- CuNiSb2Sr2 (P-6m2, hexagonal), substitutional cobalt impurity at the nickel site, 1/4 substitution: AM05 (remark: doubtful: it includes the strain energy of another functional's geometry) ΔE_sub 0.94 eV
- Ag3BaSn (I4mm, tetragonal), substitutional zinc impurity at the silver site (5-fold site), 1/15 substitution: hybrid DFT (HSE06) (remark: doubtful: the average over energy may be far from the value at the Fermi level itself, and can even change the other way) mean density of states in a window of roughly ±0.4 eV centred on EF 0.326 states/eV per atom
- Pt2Cu5Ge (Pbam): DFT (PBEsol) mean density of states in a window of roughly ±0.4 eV centred on EF 0.344 states/eV per atom, G_VRH 52.46 GPa, Young's modulus E in the Hill approximation 144.1 GPa, Hill-averaged Poisson ratio 0.373, longitudinal sound velocity vl (polycrystalline) 4.510 km/s, polycrystalline transverse sound velocity 2.029 km/s
- Pb2SO4F2 (C2/c), Se substituting for F, 1 in 8: DFT (r2SCAN) net magnetic moment of the simulation cell (spin only) 1 μ_B
- MgCdSeTe (R3m), (11-20) surface, 11.0 Å film: HISS+SOC calculated bandgap 2.66 eV
- AsGeLa2Ni2 (P-6m2, hexagonal), substitutional indium impurity at the germanium site, 1/4 substitution: r²SCAN+rVV10 (remark: doubtful: it includes the strain energy of another functional's geometry) ΔE_sub 1.49 eV
- Sr2Pt2Sn (C2/c): DFT (r2SCAN) mean density of states in a window of roughly ±0.2 eV centred on EF 0.490 states/eV per atom
- La2Ag3InAl4 (P-4m2), neutral Ag-on-La antisite, 30-atom cell: DFT (r2SCAN) mean density of states in a window of roughly ±0.4 eV centred on EF 0.404 states/eV per atom
- CoCu3 (C2/m), (010) surface, 6.1 Å film: hybrid DFT (HSE06) mean density of states in a window of roughly ±0.2 eV centred on EF 0.251 states/eV per atom, spin polarization near the Fermi level -5.17 %, largest on-site spin moment 2.060 μ_B
- BiC2Sc4Zn(11-20) slab (P-6m2, hexagonal), 6.7 Å thick: r²SCAN+rVV10 mean density of states in a window of roughly ±0.2 eV centred on EF 0.335 states/eV per atom
- ordered GaSe0.25S0.75 (P-6m2, hexagonal), substitutional silicon impurity at the gallium site (site 3 of 4), 1/32 substitution: HSE06+D3(BJ) (remark: doubtful: it includes the strain energy of another functional's geometry) ΔE_sub 2.02 eV
- Au2Cu3InSn6 (P-3m1, trigonal), neutral vacant copper site (next to 2 Au and 6 Sn), supercell size: 36 atoms, reference: pure elements: SevenNet-l3i5 (machine-learned potential) ΔEf 0.17 eV